Simulation summary

PBEsol gives MnNbAs (space group P-62m) (remark: not the ground state) a Poisson's ratio (Hill average) of 0.310, a longitudinal speed of sound in a polycrystal of 6.154 km/s, a transverse speed of sound in a polycrystal of 3.230 km/s and an elastic Debye temperature of 445.7 K.
SOGGA predicts that BaKAs (space group F-43m) has a Poisson's ratio (Hill average) of 0.300, a longitudinal speed of sound in a polycrystal of 3.278 km/s, a transverse speed of sound in a polycrystal of 1.752 km/s and an elastic Debye temperature of 173.5 K.
HSE06 predicts that CdCu4Hf (space group F-43m) has a Poisson's ratio (Hill average) of 0.270, a longitudinal speed of sound in a polycrystal of 4.616 km/s, a transverse speed of sound in a polycrystal of 2.593 km/s and an elastic Debye temperature of 352.3 K.
PBEsol gives Cs2TeBr6 (space group Fm-3m) (on the lattice of Cs2TeI6) a Poisson's ratio (Hill average) of 0.179, a longitudinal speed of sound in a polycrystal of 1.133 km/s, a transverse speed of sound in a polycrystal of 0.708 km/s and an elastic Debye temperature of 66.24 K.
PBEsol predicts that CdSn3S4 (space group Pm-3m) (on the lattice of Sn3ZnS4) has a Poisson's ratio (Hill average) of 0.330, a longitudinal speed of sound in a polycrystal of 4.474 km/s, a transverse speed of sound in a polycrystal of 2.255 km/s and an elastic Debye temperature of 269.3 K.
WC gives Rh3LaB (space group Pm-3m) a Poisson's ratio (Hill average) of 0.328, a longitudinal speed of sound in a polycrystal of 5.285 km/s, a transverse speed of sound in a polycrystal of 2.674 km/s and an elastic Debye temperature of 360.1 K.
r2SCAN gives ordered Ge0.875Si0.125 (space group P-43m) a Poisson's ratio (Hill average) of 0.195, a Vickers hardness (empirical estimate) of 8.741 GPa, a longitudinal speed of sound in a polycrystal of 5.549 km/s, a transverse speed of sound in a polycrystal of 3.416 km/s and an elastic Debye temperature of 397.8 K.
PBEsol predicts that ZnKN3O6 (space group R3) (on the lattice of KCdN3O6) has a Poisson's ratio (Hill average) of 0.248, a longitudinal speed of sound in a polycrystal of 3.161 km/s, a transverse speed of sound in a polycrystal of 1.830 km/s and an elastic Debye temperature of 252.6 K.
r2SCAN predicts that Cd6W (space group Fm-3m) has a Poisson's ratio (Hill average) of 0.313, a longitudinal speed of sound in a polycrystal of 3.788 km/s, a transverse speed of sound in a polycrystal of 1.976 km/s and an elastic Debye temperature of 237.5 K.
HSE06+D3 predicts that Ne (space group Fm-3m) (at 4 GPa) has a Poisson's ratio (Hill average) of 0.348.
r2SCAN predicts that KTaO3 (space group Pm-3m) (started as Pm-3m) has a Poisson's ratio (Hill average) of 0.236, a longitudinal speed of sound in a polycrystal of 7.480 km/s, a transverse speed of sound in a polycrystal of 4.399 km/s and an elastic Debye temperature of 621.2 K. When it is measured, the Poisson's ratio is 0.27 and the Debye temperature is 311 K (single crystal).
HISS predicts that Cu4AgNb (space group F-43m) has a Poisson's ratio (Hill average) of 0.297, a longitudinal speed of sound in a polycrystal of 5.155 km/s, a transverse speed of sound in a polycrystal of 2.768 km/s and an elastic Debye temperature of 386.8 K.
AM05 gives NbRb2Cl6 (space group Fm-3m) a Poisson's ratio (Hill average) of 0.271, a longitudinal speed of sound in a polycrystal of 2.498 km/s, a transverse speed of sound in a polycrystal of 1.400 km/s and an elastic Debye temperature of 151.0 K.
PBEsol predicts that Mo2Ta (space group Fd-3m) has a Poisson's ratio (Hill average) of 0.396, a longitudinal speed of sound in a polycrystal of 5.130 km/s, a transverse speed of sound in a polycrystal of 2.127 km/s and an elastic Debye temperature of 280.6 K.
r2SCAN gives MoTa (space group Fd-3m) a Poisson's ratio (Hill average) of 0.384, a longitudinal speed of sound in a polycrystal of 4.794 km/s, a transverse speed of sound in a polycrystal of 2.083 km/s and an elastic Debye temperature of 274.3 K.
r2SCAN predicts that AlPt2Mn (space group Cmmm) (remark: not the ground state) has a Poisson's ratio (Hill average) of 0.309, a longitudinal speed of sound in a polycrystal of 4.774 km/s, a transverse speed of sound in a polycrystal of 2.508 km/s and an elastic Debye temperature of 341.7 K.
optB88-vdW gives ordered NaCd0.5Zn0.5F3 (space group Fm-3m) a Poisson's ratio (Hill average) of 0.395, a longitudinal speed of sound in a polycrystal of 4.964 km/s, a transverse speed of sound in a polycrystal of 2.067 km/s and an elastic Debye temperature of 282.5 K.
GAM predicts that NaCl-type RaO has a Poisson's ratio (Hill average) of 0.277, a longitudinal speed of sound in a polycrystal of 3.465 km/s, a transverse speed of sound in a polycrystal of 1.924 km/s and an elastic Debye temperature of 218.8 K.
r2SCAN gives Fe6C3N2 (space group R-3m) a Poisson's ratio (Hill average) of 0.394, a longitudinal speed of sound in a polycrystal of 7.032 km/s, a transverse speed of sound in a polycrystal of 2.945 km/s and an elastic Debye temperature of 476.0 K.
HSE06 gives BiZr (space group P213) a Poisson's ratio (Hill average) of 0.261, a longitudinal speed of sound in a polycrystal of 4.158 km/s, a transverse speed of sound in a polycrystal of 2.363 km/s and an elastic Debye temperature of 270.7 K.
N12 gives MgNbRuAl (space group F-43m) a Poisson's ratio (Hill average) of 0.318, a longitudinal speed of sound in a polycrystal of 6.042 km/s, a transverse speed of sound in a polycrystal of 3.120 km/s and an elastic Debye temperature of 418.3 K.
PBEsol predicts that Ni4EuSb2 (space group I4/mcm) has a Poisson's ratio (Hill average) of 0.372, a longitudinal speed of sound in a polycrystal of 4.398 km/s, a transverse speed of sound in a polycrystal of 1.984 km/s and an elastic Debye temperature of 263.9 K.
PBEsol predicts that La6C2BiSb (space group Fm-3m) has a Poisson's ratio (Hill average) of 0.251, a longitudinal speed of sound in a polycrystal of 4.080 km/s, a transverse speed of sound in a polycrystal of 2.353 km/s and an elastic Debye temperature of 259.1 K.
LDA predicts that cubic perovskite BiBaO3 (at 2 GPa) has a Poisson's ratio (Hill average) of 0.285, a longitudinal speed of sound in a polycrystal of 5.274 km/s, a transverse speed of sound in a polycrystal of 2.894 km/s and an elastic Debye temperature of 379.1 K.
PBEsol predicts that NbPbO3 (space group Pm-3m) has a Poisson's ratio (Hill average) of 0.418.
PBEsol predicts that YLa6Se8 (space group Fm-3m) has a Poisson's ratio (Hill average) of 0.276, a longitudinal speed of sound in a polycrystal of 4.319 km/s, a transverse speed of sound in a polycrystal of 2.401 km/s and an elastic Debye temperature of 260.3 K.
r2SCAN gives VRbN2 (space group Fd-3m) (on the lattice of CsVN2) a Poisson's ratio (Hill average) of 0.325, a longitudinal speed of sound in a polycrystal of 6.443 km/s, a transverse speed of sound in a polycrystal of 3.282 km/s and an elastic Debye temperature of 417.4 K.
PBEsol gives CoZrHfSi2 (space group I-4m2) a Poisson's ratio (Hill average) of 0.381, a longitudinal speed of sound in a polycrystal of 5.034 km/s, a transverse speed of sound in a polycrystal of 2.206 km/s and an elastic Debye temperature of 293.1 K.
r2SCAN predicts that NaBaZnSb (space group F-43m) has a Poisson's ratio (Hill average) of 0.323, a longitudinal speed of sound in a polycrystal of 2.963 km/s, a transverse speed of sound in a polycrystal of 1.515 km/s and an elastic Debye temperature of 159.8 K.
r2SCAN gives PdRb2H6 (space group Fm-3m) a Poisson's ratio (Hill average) of 0.289, a longitudinal speed of sound in a polycrystal of 2.884 km/s, a transverse speed of sound in a polycrystal of 1.570 km/s and an elastic Debye temperature of 201.9 K.
PBEsol gives Mo2Ti (space group Fd-3m) a Poisson's ratio (Hill average) of 0.354, a longitudinal speed of sound in a polycrystal of 6.077 km/s, a transverse speed of sound in a polycrystal of 2.890 km/s and an elastic Debye temperature of 380.5 K.
PBEsol predicts that Al4As3Sb (space group I-42m) has a Poisson's ratio (Hill average) of 0.270, a Vickers hardness (empirical estimate) of 5.449 GPa, a longitudinal speed of sound in a polycrystal of 5.441 km/s, a transverse speed of sound in a polycrystal of 3.055 km/s and an elastic Debye temperature of 349.0 K.